formula; space group; functional; remark; heat of formation [eV per atom]
Ga4AlSb4As; Imm2; r²SCAN; -; -0.26
HfSe3; P2_1/m; HSE06+D3(BJ); -; -1.21
Hf2Si3Ge5; R3m; PET-OMat-S (machine-learned potential); -; 0.26
VAu5; P2/m; vdW-DF2; doubtful: it includes the strain energy of another functional's geometry; 0.16